According to DFT-PBEsol, Zr2Pd4HgAu in Cmmm has a density of states within about 0.4 eV of the Fermi level of 0.447 states/eV per atom, a shear modulus (Hill average) of 70.93 GPa, a Young's modulus (Hill average) of 187.9 GPa, a highest zone-centre vibration of the computed cell of 212.4 cm⁻¹, an energy of mixing from ZrPd2Au and ZrPd2Hg in the I4/mmm structure of -2.060 meV/atom and a Poisson's ratio (Hill average) of 0.325. At the PBEsol+SOC level, Zr2PbO2 in I4/mmm shows a density of states within about 0.4 eV of the Fermi level of 0.488 states/eV per atom. According to DFT-PBEsol, Zr2CrN in P-3m1 has a density of states within about 0.4 eV of the Fermi level of 0.664 states/eV per atom, a shear modulus (Hill average) of 80.01 GPa, a Young's modulus (Hill average) of 198.9 GPa, an elastic constant C11 of 272.9 GPa, an elastic constant C12 of 86.75 GPa and an elastic constant C13 of 55.71 GPa. At the BEEF-vdW level, AlRh in Cmmm shows a density of states within about 0.4 eV of the Fermi level of 0.367 states/eV per atom. At the DFT-PBEsol level, Sn3Ge in C2/m shows a density of states within about 0.4 eV of the Fermi level of 0.174 states/eV per atom. According to DFT (LDA), Pt5Sn in P-1 has a density of states within about 0.4 eV of the Fermi level of 0.810 states/eV per atom. At the DFT (LDA) level, SnPbSi4C2Ge4 in Cm shows a density of states within about 0.4 eV of the Fermi level of 0.053 states/eV per atom and an energy of mixing from SnSi2CGe2 and PbSi2CGe2 in the P3m1 structure of -1.185 meV/atom. At the TM level, CaZn5Te6 in P-31m shows a density of states within about 0.4 eV of the Fermi level of 0.325 states/eV per atom. According to DFT (LDA), Zr2Pt2S2Te5Se in Cm has a density of states within about 0.4 eV of the Fermi level of 0.281 states/eV per atom. At the DFT-HSE06 level, SnPb3Ge8 in Cm shows a density of states within about 0.4 eV of the Fermi level of 0.141 states/eV per atom. At the MS0 level, half-Heusler DyPtBi shows a density of states within about 0.4 eV of the Fermi level of 1.511 states/eV per atom, a spin polarisation near the Fermi level of -87.71 % and a largest spin moment on one atom of 4.655 μB. According to DFT-r2SCAN, Hf2Zr3NbN6 in P-6m2 has a density of states within about 0.4 eV of the Fermi level of 0.282 states/eV per atom. At the SCAN+rVV10 level, Sc2HfInC in P4/mmm shows a density of states within about 0.4 eV of the Fermi level of 0.388 states/eV per atom. According to DFT-PBEsol, V2CuPd5 in I4/mmm has a density of states within about 0.4 eV of the Fermi level of 0.888 states/eV per atom, a shear modulus (Hill average) of 74.68 GPa, a Young's modulus (Hill average) of 199.4 GPa, a highest zone-centre vibration of the computed cell of 280.2 cm⁻¹, an energy of mixing from VCu3 and VPd3 in the P4/mmm structure of -39.01 meV/atom and a Poisson's ratio (Hill average) of 0.335. At the DFT-r2SCAN level, InTe in Fm-3m shows a density of states within about 0.4 eV of the Fermi level of 0.404 states/eV per atom. At the DFT-HSE06 level, Mg6Ga2N in Fm-3m shows a density of states within about 0.4 eV of the Fermi level of 0.348 states/eV per atom and a highest zone-centre vibration of the computed cell of 486.9 cm⁻¹.